Calculated properties

crystalline Ir3Tc on amorphous ZrO2 was studied in r2SCAN with HSE06 band edges (remark: a learned potential made the glass; doubtful), where its hole barrier height equals 3.213 eV.

Within r2SCAN+rVV10, cubic NaI(110) on an orthorhombic GdAlO₃(100) substrate is found to have a work of separation of 0.59 J m-2, a shortest interatomic distance across the interface of 2.25 Å and an interface dipole of -0.15 eV.